Calculated properties

According to ωB97M-V/C-PCM//B3LYP-D4, the aqueous cleavage of the Si-N bond of Si(OH)3-NHSi(CH3)3 (a cluster model of SiCN) by F⁻ (3 further explicit waters, etchant at 1 mol/L, associative path) (remark: this method missed its lab check) has a TS4 Gibbs energy ΔG referenced to the separate reactants at 25 °C (Si–N bond rupture) of 43.6 kJ mol⁻¹ and a Gibbs energy ΔG of the post-reactive complex relative to the reactants at infinite separation (25 °C) of 1.1 kJ mol⁻¹.
According to r2SCAN-D4/SMD//B3LYP-D4, aqueous-phase scission of the germanium–oxygen bond in Ge(OH)F₂-OGe(OH)₃ (a molecular model for GeO₂) by H₃PO₄ (3 further explicit waters, etchant at 1 mol/L, associative path) (remark: this method missed its lab check; in ωB97M-V/SMD it lies below a neighboring minimum, so is no barrier from that side) has a ΔG(TS4) vs. separated reactants (2 H transfers, 25 °C) of -19.6 kJ mol⁻¹.
According to PBE0-D3(BJ)/SMD//B3LYP-D4, Ge–O bond cleavage in GeCl₃-OGeH₃ (a cluster model of GeO₂) by F⁻ in aqueous solution (3 further explicit waters, etchant at 1 mol/L, associative path) (remark: this method missed its lab check) has a TS4 Gibbs energy ΔG referenced to the separate reactants at 25 °C (Ge–O bond rupture) of 28.6 kJ mol⁻¹ and a Gibbs energy ΔG of the post-reactive complex relative to the reactants at infinite separation (25 °C) of 2.9 kJ mol⁻¹.
At the r2SCAN-D4/SMD//B3LYP-D4 level, the aqueous cleavage of the Si-N bond of SiH(NH2)2-NHSiH3 (a cluster model of hydrogen-rich nitride or polysilazane) by H3PO4 (3 further explicit waters, etchant at 1 mol/L, associative path) (remark: this method missed its lab check; in ωB97M-V/SMD it lies below a neighboring minimum, so is no barrier from that side) shows a relative Gibbs energy of TS4 (hydrogen transfer, 25 °C, separated reactants taken as zero) of -61.9 kJ mol⁻¹.
At the LC-ωPBE-D3(BJ)/SMD//B3LYP-D4 level, the Si-N cleavage reaction in silicon nitride wet etching by aqueous HF₂⁻ (model cluster Si(NH₂)₂F-NHSiH₃) (6 further explicit waters, etchant at 1 mol/L, associative path) (remark: this method missed its lab check) shows a TS4 Gibbs energy ΔG referenced to the separate reactants at 25 °C (Si–N bond rupture) of 20.6 kJ mol⁻¹ and a Gibbs energy ΔG of the post-reactive complex relative to the reactants at infinite separation (25 °C) of -60.3 kJ mol⁻¹.
At the ωB97M-V/C-PCM//B3LYP-D4 level, aqueous-phase scission of the silicon–oxygen bond in SiF₃-OSi(OH)₃ (a molecular model for SiO₂) by HF (3 further explicit waters, etchant at 1 mol/L, associative path) (remark: this method missed its lab check) shows a TS4 Gibbs energy ΔG referenced to the separate reactants at 25 °C (Si–O bond rupture) of 25.8 kJ mol⁻¹ and a Gibbs energy ΔG of the post-reactive complex relative to the reactants at infinite separation (25 °C) of 20.7 kJ mol⁻¹.
At the r2SCAN-D4/SMD//B3LYP-D4 level, H₃O⁺-assisted hydrolytic Si–C bond rupture in aqueous medium (Si(OH)₃-CH₂SiH₃ cluster for SiC or SiCO) (3 further explicit waters, etchant at 1 mol/L, dissociative path) (remark: this method missed its lab check; no saddle was found, so a constrained structure stands in for it; probably too high, as the hydronium must stay beside the bond) shows a free energy of the fourth transition state (forming the Si–O bond) with respect to the isolated reactants at 25 °C of 113.5 kJ mol⁻¹.
At the ωB97M-V/C-PCM//B3LYP-D4 level, H₃PO₄-assisted hydrolysis of the Si–N bond in the SiCN cluster model Si(NH₂)₃-NHSi(CH₃)₃ in aqueous solution (3 further explicit waters, etchant at 1 mol/L, associative path) (remark: this method missed its lab check) shows a free energy of the fourth transition state (forming the Si–O bond) with respect to the isolated reactants at 25 °C of -5.8 kJ mol⁻¹, a G_rel of the 4th intermediate (adduct, 25 °C, separated reactants as reference) of -39.5 kJ mol⁻¹, a G_rel of the 5th intermediate (adduct, T = 25 °C, referenced to separated reactants) of -67.6 kJ mol⁻¹, a Gibbs energy of the sixth transition state relative to the separated reactants (H transfer, 25 °C) of -47.9 kJ/mol, an INT6 adduct free energy at 25 °C referenced to infinitely separated reactants of -66.8 kJ mol⁻¹ and a Gibbs energy of the seventh transition state relative to the separated reactants (Si-N breaks, 25 °C) of -10.4 kJ/mol.
According to ωB97M-V/SMD//B3LYP-D4, the aqueous cleavage of the Si-Si bond of SiH3-SiH3 (a cluster model of silicon) by water (helped by ethylenediamine) (3 further explicit waters, etchant at 1 mol/L, associative path) (remark: this method missed its lab check) has a ΔG(TS4) vs. separated reactants (2 H transfers, 25 °C) of 68.8 kJ mol⁻¹ and a Gibbs energy ΔG of the post-reactive complex relative to the reactants at infinite separation (25 °C) of -58.6 kJ mol⁻¹.
At the PBE0-D3(BJ)/SMD//B3LYP-D4 level, the aqueous cleavage of the Si-N bond of SiF3-NHSiH3 (a cluster model of silicon nitride) by water (helped by NH4⁺) (3 further explicit waters, etchant at 1 mol/L, associative path) (remark: this method missed its lab check; no saddle was found, so a constrained structure stands in for it) shows a TS4 Gibbs energy ΔG referenced to the separate reactants at 25 °C (Si–N bond rupture) of 4.0 kJ mol⁻¹.